near-interface V_O in a HfO₂/SiO₂/Si(001) heterostructure, 0.3 Å into the Si from interface 1, the upper (001) face of Si against SiO2, total charge 0, reaction: Si-Si + NH3 → Si-NH2 + H-Si by HISS (remark: one path at one site in one model; not checked against measurements) → energy of the reaction-path starting point relative to the neutral site and NH₃ at infinite separation -1.80 eV, ETS relative to neutral site + NH₃(g) 2.29 eV, energy of the reaction-path end point relative to the neutral site and NH₃ at infinite separation 0.77 eV
normal Si–Si bond in the vicinity of the Si₀.₇₅Ge₀.₂₅(001)/SiO₂ interface (Si₀.₇₅Ge₀.₂₅ at the in-plane lattice constant of Si), 1.6 Å into the Si0.75Ge0.25 from interface 1, total charge 0, reaction: Si-Si + NH3 → Si-NH2 + H-Si by HISS (remark: one path at one site in one model; the bonds that change differ from those named; the start differs between HSE06 and r2SCAN; not checked against measurements) → energy of the reaction-path starting point relative to the neutral site and NH₃ at infinite separation 0.36 eV